DFT results

LDA gives PbAlBHfSe₆ in R3, No. 146 an effective mass of electrons of 0.29 m0.
HSE06 predicts that V₆CN₅ in Amm2, No. 38 (lattice fixed to that of Ta₆CN₅) has a theoretical band gap Eg of 0.00 eV.
HSE06 predicts that Sc₂RuNi in P4/mmm, No. 123 (remark: without LO-TO splitting) has a maximum zone-center phonon frequency (no LO-TO splitting) of 325 cm⁻¹.
DSH gives LiAuAl2S4 in I-4 a theoretical band gap Eg of 3.79 eV.
PET-OMat-S (machine-learned potential) predicts that Cu3NiAl8 in Pm-3m has a speed of sound (longitudinal, polycrystalline) of 5.988 km/s, a transverse elastic wave velocity in the polycrystal of 3.118 km/s and a Debye temperature (elastic) of 413.6 K.
MS-PBEl predicts that BaSiS₃ in C2/m, No. 12 has an effective mass of electrons of 0.74 m0.
optB88-vdW gives InGa₃AsBi₃ in R3m, No. 160 (remark: doubtful: it includes the strain energy of another functional's geometry) a formation energy from the elements of 0.01 eV atom⁻¹.
rev-vdW-DF2 gives PbZn₄Se₂Te₃ in R3m, No. 160 a mh* (harmonic average over directions) of 0.281 m0.
v2-sregTM gives MnSiAl in P42/mmc a net magnetic moment μ of 0.37 Bohr magnetons per atom.
HSEsol predicts that TiSn₃Se₈ in P2/m, No. 10 (uniaxial [100] strain of +3.6%, laterally clamped) has a theoretical band gap Eg of 0.00 eV.
PBEsol predicts that β-cristobalite-type GeO₂ in I-42d, No. 122 (remark: without LO-TO splitting) has a maximum zone-center phonon frequency (no LO-TO splitting) of 908 cm⁻¹. In the lab, GeO2 (rutile, P42/mnm) shows a highest zone-centre phonon of 870 cm⁻¹ (B2g Raman).
PBEsol gives CdB₂SiO₆ in R-3, No. 148 a theoretical band gap Eg of 4.20 eV.
Stillinger-Weber (force field) gives ordered Cd₀.₈Hg₀.₂S₀.₈Te₀.₂ in Imm2, No. 44 (-2% isotropic strain within the (001) plane) a V/N of 26.0 Å3/atom.
HSE06+BSE gives tetragonal LaVO4 in I41/amd (remark: doubtful) a binding energy E_bind of the lowest momentum-direct exciton of 1.310 eV, a lowest optically allowed excitonic transition energy of 3.701 eV and a refractive index at 589 nm including excitonic effects of 2.059.
PBEsol gives ZrCu₂Ga in Fm-3m, No. 225 a lowest zone-center optical phonon frequency (negative if imaginary) of 140.0 cm⁻¹.
HISS gives Ba₂CaLaSb₂ in P-4m2, No. 115 (lattice fixed to that of Ba₂CaScSb₂) a theoretical band gap Eg of 0.00 eV.
optB88-vdW gives MgTiRhIn in F-43m a V/N of 17.0 Å3/atom.
PBEsol gives NaInRuH₆ in P312, No. 149 a formation energy from the elements of -0.13 eV atom⁻¹.
r²SCAN gives YZr₂N₃ in P-3m1, No. 164 a bulk resistivity at room temperature of 19.3 uOhm cm.
AM05 gives CaHg₂Zn₂S₅ in R3m, No. 160 an effective mass of electrons of 0.13 m0.
PBEsol gives BaSrCa₂Bi₂O in I4mm, No. 107 (remark: without LO-TO splitting) a maximum zone-center phonon frequency (no LO-TO splitting) of 292 cm⁻¹.
HSE06 predicts that full-Heusler MnCo₂Ge (uniaxial [111] strain of +0.8%) (remark: without LO-TO splitting) has a maximum zone-center phonon frequency (no LO-TO splitting) of 279 cm⁻¹.
PET-OMat-S (machine-learned potential) predicts that Sc₈SiC₅ in I-4, No. 82 has a transverse elastic wave velocity in the polycrystal of 4.203 km/s and a Debye temperature (elastic) of 553.9 K.
LDA predicts that TaNiGe in P6₃mc, No. 186 has a formation energy from the elements of -0.41 eV atom⁻¹.